With r2SCAN+rVV10, we obtain for SbSe2 in C2/m, #12 a root-mean-square displacement of Sb along one axis at 0 K of 0.045 Å and a root-mean-square displacement of Se along one axis at 0 K of 0.047 Å.